Calculated properties

Within transition-state theory on HSE06-D3(BJ)//r²SCAN+rVV10 with a ωB97M-V cluster correction, the reaction C2H4(g) → C2H4* (addition to dangling bonds; one C atom bonds to each site) at the two atoms of one dimer (bare Si and bare Si) on otherwise H-terminated Si(001)-(2×1) (2.36 nm² surface cell) (remark: r2SCAN+rVV10 missed its lab check on barriers) is found to have a log10 of the rate of crossing the barrier in s⁻¹ (from the gas at 1 Torr, per free site, 400 °C) of 4.7, a log10 of the rate of crossing the barrier in s⁻¹ (from the gas at 1 Torr, per free site, 600 °C) of 4.1, a log10 of the rate of crossing the barrier in s⁻¹ (from the gas at 1 Torr, per free site, 800 °C) of 3.8, a log10 of the rate of crossing the barrier in s⁻¹ (from the gas at 1 Torr, per free site, 1000 °C) of 3.6, a log10 of the rate constant of crossing the barrier in s⁻¹ (from the adsorbed state, 400 °C) of 10.9 and a log10 of the rate constant of crossing the barrier in s⁻¹ (from the adsorbed state, 600 °C) of 11.2.
Within transition-state theory on HSE06-D3(BJ)//r²SCAN+rVV10, the etch step (*O)3SiH + HCl(g) → (*O)3SiCl + H2(g) (HCl replacing H) on α-cristobalite SiO2(101) with 4.9 Si-H per nm² (1.63 nm² surface cell) (remark: r2SCAN+rVV10 missed its lab check on barriers) is found to have a log10 of the rate of crossing the barrier in s⁻¹ (from the gas at 1 Torr, per free site, 25 °C) of -23.0, a log10 of the rate of crossing the barrier in s⁻¹ (from the gas at 1 Torr, per free site, 250 °C) of -12.0, a log10 of the rate of crossing the barrier in s⁻¹ (from the gas at 1 Torr, per free site, 600 °C) of -6.0, a log10 of the rate constant of crossing the barrier in s⁻¹ (from the adsorbed state, 25 °C) of -17.6 and a log10 of the rate constant of crossing the barrier in s⁻¹ (from the adsorbed state, 250 °C) of -5.0.
Within transition-state theory on RPBE//r²SCAN+rVV10, the reaction PH3(g) → PH2* + H* (dissociative adsorption; PH2 goes to the Si atom and H to the Ge atom) at the two atoms of one dimer (bare Ge and bare Si) on clean Ge(001)-2×1 (2.56 nm² cell) (remark: r2SCAN+rVV10 missed its lab check on barriers) is found to have a log10 of the rate of crossing the barrier in s⁻¹ (from the gas at 1 Torr, per free site, 300 °C) of 0.0, a log10 of the rate of crossing the barrier in s⁻¹ (from the gas at 1 Torr, per free site, 400 °C) of 0.3, a log10 of the rate of crossing the barrier in s⁻¹ (from the gas at 1 Torr, per free site, 500 °C) of 0.6, a log10 of the rate constant of crossing the barrier in s⁻¹ (from the adsorbed state, 300 °C) of 6.2, a log10 of the rate constant of crossing the barrier in s⁻¹ (from the adsorbed state, 400 °C) of 7.1 and a log10 of the rate constant of crossing the barrier in s⁻¹ (from the adsorbed state, 500 °C) of 7.8.
Within transition-state theory on rev-vdW-DF2//r²SCAN+rVV10, the reaction SiH2Cl2(g) + Cl* → H* + SiHCl3(g) (exchange with a surface group; the two bonds swap partners) at a surface Ge atom on Cl-covered Ge(110) (1.36 nm² surface cell) (remark: not checked against measurements; includes the strain of a crowded layer) is found to have a log10 of the rate of crossing the barrier in s⁻¹ (from the gas at 1 Torr, per free site, 300 °C) of -13.7, a log10 of the rate of crossing the barrier in s⁻¹ (from the gas at 1 Torr, per free site, 400 °C) of -11.5, a log10 of the rate of crossing the barrier in s⁻¹ (from the gas at 1 Torr, per free site, 500 °C) of -9.9, a log10 of the rate constant of crossing the barrier in s⁻¹ (from the adsorbed state, 300 °C) of -6.2, a log10 of the rate constant of crossing the barrier in s⁻¹ (from the adsorbed state, 400 °C) of -3.6 and a log10 of the rate constant of crossing the barrier in s⁻¹ (from the adsorbed state, 500 °C) of -1.7.